1. Rb2MnU3O12 (R-3m, No. 166): r2SCAN+U number of 4p electrons per rubidium atom in filled states 6.0, occupied Rb 4p band center relative to the valence band maximum -9.45 eV, number of 3d electrons per manganese atom in filled states 4.7, occupied Mn 3d band center relative to the valence band maximum -3.99 eV, number of 6d electrons per uranium atom in filled states 1.7, occupied U 6d band center relative to the valence band maximum -3.22 eV
2. La4PdZn3 (P4/mmm, No. 123): DFT-r2SCAN average Bader charge of La 1.20 e, average Bader charge of Pd -1.48 e, average Bader charge of Zn -1.10 e
3. Cs2UHfS6 (R-3m): r2SCAN+rVV10 computed minimum direct energy gap 0.47 eV, computed band gap including spin-orbit coupling 0.26 eV
4. Rb2LiSbS4 (Fddd): DFT-HSE06 computed minimum direct energy gap 3.16 eV, computed band gap including spin-orbit coupling 3.07 eV, computed minimum direct band gap with spin-orbit coupling 3.16 eV
5. AcCmV2O8 (I-4m2, No. 119): DFT-r2SCAN total moment μ_tot 7 μB per formula unit, magnetic polarization J 0.44 T
6. Sc3RhPt2 (Cmmm): DFT-r2SCAN hyperbolic window width 0.00 eV, average interband contribution to Im(ε) in the 800–2500 nm range 15
7. MgZnPbAs2 (P3m1, No. 156): DFT-r2SCAN energy separation between the two highest valence bands 0.76 eV
8. BaTaO2N (P4mm, No. 99): DFT-r2SCAN G 86.5 GPa, Young's modulus (Y) 212 GPa, Poisson's ratio (μ) 0.23, D_calc 8.48 g/cc, B 103 GPa, A^U 2.0
9. CuP2Se6 (C2/c, No. 15): r2SCAN+rVV10 average Bader charge of Cu 0.46 e, average Bader charge of P 0.48 e, average Bader charge of Se -0.24 e
10. GdI2Br (C2/m, No. 12): DFT-HSE06 computed band-gap energy 3.64 eV
11. C4H6CuN6S2 (P21/c, No. 14): r2SCAN+rVV10 average Bader charge of Cu 0.87 e, average Bader charge of C 0.82 e, average Bader charge of N -0.96 e, average Bader charge of H 0.36 e, average Bader charge of S -0.26 e
12. PtCuZn4 (C2/m, No. 12): DFT-r2SCAN hyperbolic window width 0.00 eV, average interband contribution to Im(ε) in the 800–2500 nm range 36
13. EuNiIn2 (Cmcm): DFT-r2SCAN logarithmic volume derivative of the magnetic moment -0.03, B 57.5 GPa
14. Li2AgPuBr8 (P-1, No. 2): r2SCAN+rVV10 shortest Li–Br bond length 2.56 angstrom, shortest Ag–Br bond length 2.63 angstrom, shortest Pu–Br bond length 2.74 angstrom
15. RbMnThS3 (Cmcm, No. 63): DFT-HSE06 computed band-gap energy 0.00 eV
16. ordered KI0.75Cl0.25 (Cmmm, No. 65): r2SCAN+rVV10 shifted to the HSE06 gap refractive index along the a axis at 589 nm 1.73, refractive index n along [010] at λ = 589 nm 1.72, index of refraction for c-polarized light (589 nm) 1.72
17. RbHoGeS3 (P21/m, No. 11): r2SCAN+rVV10 shifted to the HSE06 gap (remark: 4f levels left out) computed optical absorption onset relative to E_g 0.12 eV, threshold energy for direct absorption of 10 per micrometer 2.64 eV, direct contribution to the absorption coefficient at 589 nm 4.2 per μm, photovoltaic efficiency limit of a 0.5 μm film from direct optical transitions 22.6 %
18. Pb(SeH)I (P63mc, No. 186): r2SCAN shifted to the HSE06 gap with spin–orbit coupling computed optical absorption onset relative to E_g 0.78 eV, threshold energy for direct absorption of 10 per micrometer 2.74 eV, direct contribution to the absorption coefficient at 589 nm 0.00 per μm, photovoltaic efficiency limit of a 0.5 μm film from direct optical transitions 7.4 %
19. Mn2NiSb6 (P-31m): DFT-r2SCAN electronic density of states N(E_F) with SO coupling 0.42 per eV per atom
20. RbKAgBr3 (P21/m, No. 11): r2SCAN+rVV10 conduction-band density-of-states effective mass 0.61 m_0, effective density of states in the conduction band at room temperature 1.2e+19 cm⁻³, energy difference between the first and second conduction bands 1.74 eV, hole effective mass 3.8 m_0, density of states effective mass of holes 6.7 m_0, 300 K effective density of valence-band states N_V 4.3e+20 cm⁻³
21. CaCoIn4 (Pmma, No. 51): DFT-r2SCAN main component V_zz of the EFG tensor at Ca -1.84 ×10²¹ V/m², EFG asymmetry parameter η at the Ca site 0.91, absolute value of the nuclear quadrupole coupling constant of calcium 1.81 MHz, highest zero-field quadrupole resonance frequency of the Ca nuclei 0.355 MHz, main component V_zz of the EFG tensor at Co -0.56 ×10²¹ V/m², EFG asymmetry parameter η at the Co site 0.91
22. TaNb2W3Mo6 (Immm, No. 71): DFT-r2SCAN absorption cross section per particle volume (C_abs/V) for a small sphere immersed in water, 400 to 700 nm 11 μm²/μm³, absorption cross section per particle volume (C_abs/V) for a small sphere immersed in water, 700 to 1350 nm 3.9 μm²/μm³
23. C19H16BrNO (P21, No. 4): r2SCAN+rVV10 energy above the convex hull 218 meV/atom, cohesive energy of the solid 5.12 eV/atom, D_calc 1.60 g/cc
24. ordered Ba0.5Sr0.5ZrO3 (P4/mmm, No. 123): DFT-r2SCAN G 97.8 GPa, Young's modulus (Y) 245 GPa, Poisson's ratio (μ) 0.25, D_calc 5.74 g/cc, B 164 GPa, A^U 0.18
25. Cs2TiH4F10 (P21/c, No. 14): DFT-HSE06 computed minimum direct energy gap 7.14 eV, computed band gap including spin-orbit coupling 7.14 eV
26. Ba4Sr3 (P6/mmm): DFT-r2SCAN NN Ba–Ba separation 3.94 angstrom, NN Sr–Sr separation 4.06 angstrom, shortest Ba–Sr bond length 4.55 angstrom
27. CaLa2IrO6 (P21/c): DFT-r2SCAN average Bader charge of Ca 1.53 e, average Bader charge of La 2.14 e, average Bader charge of Ir 1.73 e, average Bader charge of O -1.26 e
28. CaMg3Ga2 (Immm, No. 71): DFT-r2SCAN E_form -0.28 eV/atom
29. RbK2SbF6 (R3): DFT-HSE06 computed band-gap energy 5.90 eV
30. Pd3SbO8 (R-3m, No. 166): DFT-r2SCAN main component V_zz of the EFG tensor at Sb -10.8 ×10²¹ V/m², EFG asymmetry parameter η at the Sb site 0.00, absolute value of the nuclear quadrupole coupling constant of antimony 142 MHz, highest zero-field quadrupole resonance frequency of the Sb nuclei 42.6 MHz
31. KGd2NbO6 (C2/m, No. 12): DFT-r2SCAN number of 4d electrons per niobium atom in filled states 2.6, occupied Nb 4d band center relative to the valence band maximum -3.53 eV, number of 2p electrons per oxygen atom in filled states 4.9, occupied O 2p band center relative to the valence band maximum -2.01 eV
32. RbLi2Br2Cl (Cmcm, No. 63): r2SCAN+rVV10 shifted to the HSE06 gap static refractive index n(0) 1.65, clamped-ion dielectric permittivity ε(∞) 2.71, index of refraction at 589 nm 1.67, static electronic birefringence 0.012, birefringence Δn at 589 nm 0.012, Abbe number 42